Simulation summary

A neutral Nb vacancy (site 2 of 2) in Nb4InSiC2 (space group P-6m2, no. 187) (32-atom supercell, referenced to the pure elements) was studied in DFT-PBEsol, where its defect formation energy equals 3.58 eV.
LaY2Ni2Au2 (space group P-1, no. 2) was studied in DFT (r2SCAN), where its volume equals 21.9 Å³ per atom.
Within DFT-PBEsol, NaLaSe2 (space group R-3m, no. 166) is found to have an energy of formation of -1.72 eV per atom.
PbCd2Sn2Te5 (space group Cm, no. 8) was studied in DFT (r2SCAN), where its density of states within about 0.4 eV of the Fermi level equals 0.162 states/eV per atom.
Within DFT (r2SCAN), a Ge-for-As substitution in HfZrAs2S2 (space group C2, no. 5) (sublattice concentration 1/10) is found to have a lattice constant a of 6.247 Å, a lattice constant b of 12.50 Å, a lattice constant c of 3.590 Å, a mean distance from the doped site to its 6 nearest neighbours of 2.763 Å and a change in volume per atom of -0.150 %.
Within hybrid DFT (HSE06), the (101) PdTl2Br2Cl4 surface (space group I4/mmm, no. 139) (11.3 Å thick) is found to have an electron affinity of 5.50 eV.
A neutral Li vacancy in LiSc2NbN4 (space group Fmm2, no. 42) (32-atom supercell, referenced to the pure elements) was studied in AM05 (remark: doubtful: it includes the strain energy of another functional's geometry), where its defect formation energy equals 3.53 eV.
Within HLE17, V2Ru4GaSi (space group P42/mmc, no. 131) is found to have a net moment of 0.21 μB per atom.
Within hybrid DFT (HSE06), P substituting for As (next to 3 Ga and 1 In) in InGaAs2 (space group Pmm2) (1 in 12) is found to have a substitution energy of 0.03 eV.
Within DFT-PBEsol, the (110) Co4Pt3Pd2Ni surface (space group P4/mmm, no. 123) (7.5 Å thick) is found to have a net moment of 1.03 μB per atom.
Within MS-B86bl, the (11-20) Sr2CuSi surface (space group R3m, no. 160) (4.2 Å thick) is found to have a density of states within about 0.2 eV of the Fermi level of 0.654 states/eV per atom.
Within PET-OMat-S (machine-learned potential), the (110) Hf4MnFe3 surface (space group P4/mmm, no. 123) (4.4 Å thick) is found to have a surface energy of 1.93 J/m².
TeSO4 (space group Ima2, no. 46) was studied in WC, where its calculated band gap equals 3.02 eV.
A Sc-for-Sr substitution in Sr3MoO6 (space group R-3, no. 148) (sublattice concentration 1/12) was studied in r2SCAN+D3(BJ)-ATM, where its net spin moment of the cell equals 1 μB and its largest spin moment on one atom equals 0.533 μB.
the (11-20) Rb2LiRhBr6 surface (space group P-3m1, no. 164) (14.5 Å thick) was studied in DFT (r2SCAN), where its surface energy equals 0.17 J/m².
the (100) ordered In0.4Ga0.6P surface (space group I-4m2, no. 119) (7.9 Å thick) was studied in HSEsol+SOC, where its ionization potential equals 5.66 eV.
A Zn-for-Au substitution in LaAuO (space group P4/nmm, no. 129) (sublattice concentration 1/16) was studied in vdW-DF2 (remark: doubtful: it includes the strain energy of another functional's geometry), where its substitution energy equals 0.67 eV.
the (10-10) Rh2Ni surface (space group P-3m1, no. 164) (6.8 Å thick) was studied in DFT-PBEsol, where its net moment equals 0.27 μB per atom.
Within r2SCAN+SOC, an As-for-Au substitution in β-Ti3Au (sublattice concentration 1/8) is found to have a density of states within about 0.4 eV of the Fermi level of 0.943 states/eV per atom.
Zr substituting for Zn in chalcopyrite ZnSnP2 (space group I-42d) (1 in 10) was studied in DFT (r2SCAN), where its substitution energy equals 0.74 eV.
Within hybrid DFT (HSE06), the (110) CaYCu2Ga4 surface (space group Amm2, no. 38) (8.9 Å thick) (remark: doubtful) is found to have a density of states within about 0.2 eV of the Fermi level of 0.284 states/eV per atom.
A P-for-Se substitution (site 3 of 6) in Hf2Se3 (space group Cc, no. 9) (sublattice concentration 1/24) was studied in optB88-vdW, where its density of states within about 0.4 eV of the Fermi level equals 0.456 states/eV per atom.
Within HSE06+D3(BJ), a sheet of SnAsSe3 (space group P63mc, no. 186) (1 monolayer) is found to have a density of states within about 0.2 eV of the Fermi level of 0.365 states/eV per atom.
Within r2SCAN+SOC, La2Rh2Au (space group P4/mbm, no. 127) is found to have a density of states within about 0.4 eV of the Fermi level of 0.573 states/eV per atom.